{"formula": "Sr-site co-substituted SrTiO3 perovskite (1 Bi + 1 Li, 4-f.u. cell)", "case": "lowest arrangement found, stress-free, space group Pm, pseudocubic axes a ≤ b ≤ c, single domain at 0 K and fixed strain", "xc": "LDA", "remark": "the same calculation in r2SCAN+rVV10 missed its lab check; the cell is polar, so this may be a frozen ferroelectric's response; omits the quantum motion that keeps real SrTiO3 non-polar", "lowest principal static permittivity": 38.2, "middle principal static permittivity": 97.9, "highest principal static permittivity": 98.1}
{"formula": "rutile TiO2 with 1 La for Ti and 1 interstitial H in 16 formula units", "case": "lowest arrangement found, stress-free, space group P1, the ideal rutile cell's axes a ≤ b, single domain at 0 K and fixed strain", "xc": "PBEsol", "remark": "the same calculation in r2SCAN+rVV10 missed its lab check; the rutile cell is partly reconstructed; the rutile cell can't hold a distortion that may lower it; the cell is polar, so this may be a frozen ferroelectric's response; undoped rutile TiO2 comes out much too soft", "lowest principal static permittivity": 118, "middle principal static permittivity": 197, "highest principal static permittivity": 337}
{"formula": "perovskite CaTiO3:Y,Al (2 Y_Ca + 2 Al_Ti per 8 f.u.)", "case": "one quasi-random cell, stress-free, space group P1, pseudocubic axes a ≤ b ≤ c, single domain at 0 K and fixed strain", "xc": "LDA", "remark": "the same calculation in r2SCAN+rVV10 missed its lab check; the perovskite cell's tilts and polarity may come from its cation order; the cell is polar, so this may be a frozen ferroelectric's response; r2SCAN+rVV10 overestimates undoped CaTiO3's permittivity", "lowest principal static permittivity": 53.2, "middle principal static permittivity": 58.8, "highest principal static permittivity": 67.2}
{"formula": "perovskite BaTiO3 with 1 Ga for Ti and 1 Nb for Ti in 8 formula units", "case": "lowest arrangement found, stress-free, space group Cm, pseudocubic axes a ≤ b ≤ c, single domain at 0 K and fixed strain", "xc": "r2SCAN+rVV10 with PBEsol's Born charges and ε∞", "remark": "this method missed its lab check; the cell is polar, so this may be a frozen ferroelectric's response", "lowest principal static permittivity": 34.7, "middle principal static permittivity": 74.0, "highest principal static permittivity": 85.7}